RPBE//r2SCAN+rVV10 run on initially bare Si0.5Ge0.5(100), with buckled dimers (p(2×2)), after adsorbing 1.6 HCl per nm², removal of one surface atom as SiCl(g), 1.23 nm² cell (remark: not checked against measurements; an upper bound; one random arrangement of the alloy) finished: lowest-energy removal cost among the sites examined, any ligands taken off the surface = 4.03 eV
rev-vdW-DF2//r2SCAN+rVV10 run on partially F-substituted Si(111):H (one H per top Si atom, 5.2 H nm⁻² exchanged for F), removal of one surface atom as SiF4(g), 1.15 nm² cell (remark: not checked against measurements; an upper bound) finished: lowest-energy removal cost among the sites examined, any ligands taken off the surface = 4.83 eV
rev-vdW-DF2//r2SCAN+rVV10 run on aluminum (100) surface, bare before adsorption, with 0.8 × 10¹⁴ O atoms/cm² adsorbed, removal of one surface atom as Al(g), 1.27 nm² cell (remark: not checked against measurements; a rebuilt layer, which a real surface needn't reach; an upper bound) finished: lowest-energy removal cost among the sites examined, any ligands taken off the surface = 3.79 eV
HSE06//r2SCAN+rVV10 run on Ge(100) slab with HF uptake of 4.7 molecules per square nanometre, built from the bare p(2×2) surface with buckled dimers, removal of one surface atom as GeF(g), 1.28 nm² cell (remark: not checked against measurements; a rebuilt layer, which a real surface needn't reach; an upper bound) finished: lowest-energy removal cost among the sites examined, any ligands taken off the surface = 4.90 eV